At the r2SCAN with HSE06 band edges level, a Mn interstitial in diamond (C) (Δμ at the growth limit of lowest defect ΔH_f) shows a formation energy (E_F = E_g/2) of 15.21 eV.

At the r2SCAN+rVV10 with HSE06 band edges level, a Se-on-As antisite in As2SeS2 (space group #14) (crystallographic site 4e at (0.05, 0.13, 0.28), synthesis conditions most favoring the defect) shows a formation energy (E_F = E_g/2) of 0.94 eV.

According to r2SCAN with HSE06 band edges, Ga on Al's site in GaAlN2 (space group Pmc21) (in the growth that favours it most) has a formation energy (E_F = E_g/2) of 0.09 eV.

At the r2SCAN with HSE06 band edges level, a F dopant on an O site in PbUO4 (space group #57) (crystallographic site 8e at (0.3, 0.09, 0.58), synthesis conditions most favoring the defect) shows a formation energy (E_F = E_g/2) of 0.06 eV.